insertion of BCl into the H₃Si–SiH₂CH₃ bond by CCSD(T) (Psi4, basis: cc-pV(T+d)Z) -> E(TS) − E(separated reactants) for insertion 62.80 kJ/mol
insertion of SiCl(OH) into the H₃Si–SiH₃ bond by MP2 (PySCF, basis: jun-cc-pV(Q+d)Z) -> E(TS) − E(separated reactants) for insertion 94.97 kJ/mol